Computed values

SiMe3Cl adsorbed on fluorinated bixbyite In2O3(111), with 3.4 bridging F per nm², coverage 0.56 × 10¹⁴ cm⁻², molecular state | r2SCAN+rVV10 (remark: at best metastable, as a reacted form is lower in r2SCAN+rVV10) | net QTAIM charge of the adsorbate 0.07 e | vacuum level shift ΔE$_{vac}$ due to adsorption -0.67 eV
Ni(CH3N(CH3)CH2CHN(CH3)CH3)Cl2 adsorbed on Ni-terminated δ-Ni2Si(100) (axes b < a < c) | rev-vdW-DF2 (remark: some starts fell apart, so it may be short-lived) | net atoms-in-molecules (AIM) charge of the adsorbate -0.77 e | ΔΦ (after minus before adsorption) at one adsorbate per 1.57 nm² -0.87 eV | largest harmonic frequency of the adsorbed species 3062 cm^-1